Computed values

* AlI on Al/Rh-terminated RhAl(110) with 7.9 preadsorbed P atoms/nm², slab cell with a surface area of 1.01 nm²: r2SCAN+rVV10//rev-vdW-DF2 (remark: the same calculation in rev-vdW-DF2 missed its lab check on clean surfaces; the surface itself rearranges; the layer rearranges into a lower form than its reference; the search may have missed a lower arrangement of the layer) adsorption energy E_ads (negative = bound) -2.77 eV, change in adsorption energy relative to the clean surface (positive = weaker binding) 0.86 eV
* HZO [Pc, No. 7], defect pair of Hf-site La and O-site C, polar orthorhombic phase, Hf and Zr in alternate (001) planes, charge -1, at a 4-fold site of O, C1 symmetry, local vibrational mode: the only one, an asymmetric Zr-C-Hf stretch: r2SCAN (remark: its lab check passed, but had no case like this) harmonic isotopic shift Δν relative to ¹²C on ¹³C labeling of the defect's C atom -28.2 cm-1
* beta-gallium oxide [C2/m, No. 12], Ga-site Sb, charge +1, spin 1/2, on the Ga site with 6 O at a mean 2.00 Å, about Cs symmetry, nucleus: Sb with 6 O at 2.05 to 2.17 Å, part of the defect and with the most spin: HSE06 (remark: this charge is never the stable one) ¹²¹Sb nuclear quadrupole coupling constant -52.9 MHz, EFG asymmetry parameter η 0.57, net spin within the atom's Voronoi cell 0.282 electrons, s-projected spin magnetization within the atom's PAW sphere 0.367 electrons, spin-up minus spin-down p occupation in the atom's PAW sphere -0.013 electrons, d-orbital spin population in the atom's PAW sphere -0.005 electrons
* interstitial H near the interface of orthorhombic HfO2(100) on amorphous SiO2, 2.8 Å into the amorphous SiO2 from interface 2, bonded to 1 O at charge +1, bonded to 1 Hf + 1 Si at charge -1: HISS (remark: one site in one model; its depth differs with its charge; the same calculation in HSE06 missed its lab check) E(+1/-1) − E_v, orthorhombic HfO2 5.02 eV
* w-Al0.67Sc0.33N(0001) capacitor (Pt(111) electrodes, shorted, V = 0), 8 cation planes thick, ordered alloy with zigzag chains of the rarer cation, fcc Pt strained to fit the film, abrupt single-domain model, with 1 N removed and 1 O added for each outermost cation at its top interface, polarized away from the top interface: PBEsol with a finer k-mesh on r2SCAN+rVV10 geometries (remark: not checked against measurements; includes any change in the interface's reconstruction) ΔE relative to the stoichiometric interface, N2 and O2 references at 0 K, uncorrected -3.00 eV per N replaced
* F replacing one Se atom in isolated 1L puckered SnSe: HSE06 (remark: such values missed their lab check) (+/-) defect level above the top of the valence band 1.11 eV, (+/-) defect level below the bottom of the conduction band 0.49 eV, vacuum-aligned ε(+1/-1) -3.66 eV
* α-cristobalite SiO2(101) with 4.9 single silanols per nm², band of the antisymmetric C-H stretch of CH3 bonded to N (the lower in wavenumber of 2 such; 5 modes per cell) at the reacting site after the step O-SiMe3* + ZrCp(NMe2)3 → O-Zr(C5H5)(NMe2)2* + SiMe3(NMe2) (earlier: SiMe3(NMe2) binds at O-H and loses NMe2 as HNMe2), 1.6 nm² cell: rev-vdW-DF2 (remark: not checked against measurements; the product may have lower forms) I_IR per cell (E ⊥ surface) 43 km/mol
* the reaction SiF3N(CH3)2* → SiF2N(CH3)2* + F* on Si-terminated Mo5Si3(110): RPBE//rev-vdW-DF2 E_TS − E(gas-phase reactant) 1.59 eV
* rock-salt magnesium oxide, defect pair of Mg-site Li and Mg-site B, charge +1, spin 1/2, about Cs symmetry, nucleus: Mg with 6 O at 2.00 to 2.20 Å, 2.2 Å from the atom with the most spin: PBEsol on HSE06 geometries (remark: HSE06, which gave the structure, may spread the hole too far) ²⁵Mg quadrupolar coupling constant C_Q 1.30 MHz, net spin within the atom's Voronoi cell 0.005 electrons
* wurtzite CdSe [P63mc], interstitial Fe: HSE06 shortest Fe–Se bond length, q = +2 2.42 Å, shortest Fe–Se bond length, q = +1 2.45 Å
* Si0.5Ge0.5(100)-(2×1), with one H on each dimer atom, then modified (added HF: 4.9 per nm²), recoil ejection of SiF3 from the surface, kick along the outward normal to the group SiF3 as a whole, which has 1 Si-Ge bond to the surface and whose Si lies 1.44 Å below the highest atom, 1.22 nm² cell at 0 K, one trajectory after a recoil of 4.797 eV, the departing fragment being the kicked atoms with any ligands that hung on them, less any that have broken away: r2SCAN molecular dynamics (remark: may be off, as the trajectory didn't conserve energy well) peak retarding force on the leaving fragment 1.87 eV/Å, height of the departing fragment above its starting position at the greatest restoring force 2.66 Å
* iridium [Fm-3m, No. 225], Co impurity on the (111) surface, stepped (332) slab, no reconstruction, step type: B (close-packed, triangular microfacet), terrace width: 12.5 Å, coverage: 1 Co per 8.1 Å of step, adatom site: terrace hcp: r2SCAN+rVV10 on rescaled PBEsol geometries μ(Co) 2.2 μ_B
* zinc-blende gallium phosphide [F-43m, No. 216], defect pair of a Ga vacancy and P-site O, charge 0, spin 1, about C3v symmetry, nucleus: O with 3 Ga at 1.99 Å, part of the defect, 4.25 Å from the atom with the most spin: PBEsol on HSE06 geometries ¹⁷O hyperfine coupling (A_xx + A_yy + A_zz)/3 0.56 MHz, electron–nuclear dipolar coupling constant T for ¹⁷O (A∥ = A_iso + 2T) 0.05 MHz, oxygen-17 quadrupole coupling constant (QCC) 7.06 MHz, net spin within the atom's Voronoi cell 0.004 electrons
* 4H-silicon carbide, defect pair of a Si vacancy and Si-site vanadium, Si(h) and Si(k) sites, total magnetization 1 μ_B (q = 0) and 2 μ_B (q = -1): HISS (remark: the same atoms are lower as another defect; the spin is unsure; may be a broken-symmetry spin state; such barriers missed their lab check, and real ones can be far lower) classical electron capture barrier at charge 0 from the configuration coordinate diagram 2.23 eV, nonradiative electron capture barrier in the Marcus approximation, charge state 0 before capture 1.61 eV, hole capture barrier from Marcus theory (initial charge state -1) 2.31 eV
* RuCl2(CO)3* → RuCl(CO)3* + Cl* on Al/Ru-terminated RuAl(110): r2SCAN+rVV10//rev-vdW-DF2 (remark: the same calculation in rev-vdW-DF2 missed its lab check; the barrier may be too low, as DFT didn't follow the whole path; it probably has a faster way to split; the slab's lower magnetic state isn't used) activation energy (E_a) relative to the adsorbed reactant state 0.07 eV, E_TS − E(gas-phase reactant) -5.48 eV
* amorphous In-Ga-Zn-O (In:Ga:Zn = 1:3:2), In atom (with a share of the trapped electrons; neighbours O at 2.15, 2.16 and 2.35 Å; nearest metal Ga at 2.74 Å; 1.79 Å from the defect) at an O vacancy (charge 0; the missing O was bonded to 1 In and 2 Ga; nearest metals Ga at 1.8 Å, In at 1.8 Å, Ga at 2.8 Å, Ga at 3.3 Å and Zn at 3.3 Å): HSE06 ΔSCF on r2SCAN geometries (remark: not checked against measurements; a learned potential made the glass) In 3d core-level binding energy shift relative to the In average in the defect-free film -0.30 eV